DFT results

1. HfSnPtS₆ (P312, No. 149), 2D sheet, 4L: DFT (LDA) (remark: doubtful: the cell may not be fully relaxed) calculated smallest valence-to-conduction band gap at the same k-point 1.324 eV
2. (0 1 0)-oriented K₂CuNbSe₄ surface (Fddd, No. 70), d_slab = 13.4 Å: HISS calculated smallest valence-to-conduction band gap at the same k-point 2.533 eV
3. CaInBr₃ (Cmcm, No. 63): optB86b-vdW calculated smallest valence-to-conduction band gap at the same k-point 3.339 eV
4. (1 1 0)-oriented BaSn₂Te₃ surface (Pmc2₁, No. 26), d_slab = 4.1 Å: DFT (r2SCAN) calculated smallest valence-to-conduction band gap at the same k-point 1.519 eV